## Sc$_4$SbTe$_3$ in Pmm2, orthorhombic
HSE results
remark: doubtful: the k-mesh, or the interpolation on it, may be too coarse
near-Fermi-level density of states (DOS, window half-width ≈ 0.2 eV): 0.353 states/eV per atom

## gadolinium orthogallate in Pm-3m, cubic
GGA-PBEsol results
largest single-site spin moment (m$_{max}$): 6.779 μ_B
50th-percentile optical transition energy: 7.274 eV

## MnGa4 in Im-3m, -1% biaxial strain in the (110) plane
LDA results
remark: not the ground state
total magnetic moment per atom: 0.04 Bohr magnetons per atom

## Mo$_2$As$_3$ in C2/m, monoclinic, -0.8% (001) biaxial strain
r²SCAN results
maximum first-shell bond length around molybdenum: 3.270 Å
ε$_⊥$ (normal to the (001) plane): 0.424 %

## ZrFeF$_6$ in P4/mmm, tetragonal, P4/mmm-ordered, unlike-pair fraction 67%
r²SCAN results
V/N: 17.1 Å³ per atom

## Pd$_7$Fe$_2$ in P-31m, trigonal
MACE-MPA-0 (machine-learned potential) results
formation energy: -0.06 eV per atom

## LuLiS$_2$ in R-3m, rhombohedral, -4.5% (0001) biaxial strain
GGA-PBEsol results
V/N: 17.5 Å³ per atom

## ordered Si$_{0.25}$Ge$_{0.75}$ in I-42d, tetragonal
PET-OMat-S (machine-learned potential) results
formation energy: 0.01 eV per atom

## GaPt$_2$Fe in I4/mmm, tetragonal, [001] axis strained uniaxially by -1%
GGA-PBEsol results
near-Fermi-level density of states (DOS, window half-width ≈ 0.2 eV): 0.836 states/eV per atom
mean Fermi velocity ⟨v$_F$⟩: 2.876 10⁵ m/s
spin polarization near E$_F$: -71.82 %
largest single-site spin moment (m$_{max}$): 2.885 μ_B
magnetocrystalline anisotropy energy (positive for an easy axis): -0.661 meV/atom
MAE per unit volume (positive for easy-axis anisotropy): -7.620 MJ/m³

## TiMo4Al in C2/m, -1.5% uniaxial strain along [001]
r²SCAN results
maximum first-shell bond length around molybdenum: 3.286 Å
avg. transverse strain ε$_T$: 0.428 %

## ScY$_2$BN$_4$ in I-4m2, tetragonal
TPSS results
near-Fermi-level density of states (DOS, window half-width ≈ 0.2 eV): 0.058 states/eV per atom

## CdZn$_2$Ca$_3$S$_3$Se$_3$ in Cm, monoclinic
GGA-PBEsol results
calculated direct gap E$_g$,dir: 1.526 eV